First-principles data

* CH3CHOH adsorbed on CO-precovered Mo(110) with 10.7 CO per nm², 1.12 nm² cell: rev-vdW-DF2 (remark: includes a transfer of charge that depends on the cell, and is probably overstated) longest carbon-hydrogen bond length in the adsorbate 1.11 angstrom, C–C bond length in the adsorbate 1.46 angstrom, C–O bond length in the adsorbate 1.26 angstrom, O–H bond length in the adsorbate 1.08 angstrom